First-principles data

r2SCAN, averaged at 300 K gives BaSbO2Cl in Cmcm a mean hole effective mass m_h* of 3.16 m0.